Calculated properties

At the SevenNet-l3i5 (machine-learned potential) level, Ag10ScMg (No. 44) shows an incompressibility of 84 GPa.

At the HISS+SOC level, the PbTe2(001) surface (No. 58) (9.5-Å-thick slab) shows a calculated direct band gap of 0.606 eV.

According to DFT (PBEsol), a neutral interstitial O atom in Zn15Cu (No. 187) (Zn-rich limit, 48-atom supercell) has an E_form of -1.4 eV.

According to DFT (PBEsol), Pd2Cu5 (C2/m) has a near-Fermi-level density of states (DOS, window half-width ≈ 0.4 eV) of 0.321 states/eV per atom.